Calculated properties

Compound  System  Theory  Remark  Energy of the transition state with respect to the separated reactants [eV]
amorphous HfO2 with 6.7×10¹⁴ OH/cm²  reaction O-H* + MoCl5 → O-MoCl4* + HCl, 1.19 nm² periodic slab model  ωB97M-V//r²SCAN+rVV10  r2SCAN+rVV10 missed its lab check on barriers; one patch of a glass that a learned potential made; the saddle may be that of another motion  -2.24